Calculated properties

NbAs (I4_1md), [001], [110] shear strain component = +3.38% by r2SCAN-L => E_strain 4.863 meV atom⁻¹, shearing stress 2.667 GPa
InAlP2 (P-4m2), +3% uniaxial strain along [001], other dimensions held by GFN1-xTB (tight binding) => E_strain 5.896 meV atom⁻¹, uniaxial tensile stress (negative in compression) 2.624 GPa
Ti2SnN (P6_3/mmc), (0001)-plane biaxial strain: +2%, cell clamped out of plane by PET-MAD-S 1.6 (machine-learned potential) => E_strain 9.822 meV atom⁻¹, average of the two in-plane principal stresses (tension taken as positive) 5.232 GPa
SiSe2 (P-3m1), ε = -3% along [11-20], all other strain components zero by MACE-MPA-0+D3(BJ) (machine-learned potential) => E_strain 9.227 meV atom⁻¹, uniaxial tensile stress (negative in compression) -4.902 GPa
rhombohedral LaCoO3, (0001)-plane biaxial strain: +1%, cell clamped out of plane by MS2 => E_strain 2.661 meV atom⁻¹, average of the two in-plane principal stresses (tension taken as positive) 4.472 GPa
Ta2SnO6 (C2/c), -4.5% biaxial strain in the (010) plane, other dimensions held by DFT-PBEsol (remark: doubtful: two programs disagree under PBEsol) => E_strain 46.92 meV atom⁻¹
HfZr4N5 (I4/mmm), +2.4% biaxial strain in the (001) plane by PET-MAD-S 1.6 (machine-learned potential) => E_strain 21.16 meV atom⁻¹, average of the two in-plane principal stresses (tension taken as positive) 11.06 GPa
PtCuF4 (Immm), +3% uniaxial deformation along [100] by PET-OMat-S (machine-learned potential) => E_strain 1.611 meV atom⁻¹, uniaxial tensile stress (negative in compression) 1.223 GPa